Computed values

Within r2SCAN-D4//ωB97X-D3(BJ), the reactant complex of the gas-phase reaction Hf(N(CH3)2)3Cp + Si(NH2)4 → Hf(N(CH3)2)2(NH2)Cp + Si(NH2)3(N(CH3)2) (singlet; second reactant: a molecular model of an amino group; surface modeled: silicon nitride) (remark: not checked against measurements) is found to have a H − H(separated reactants) at 298 K of -26.7 kJ/mol.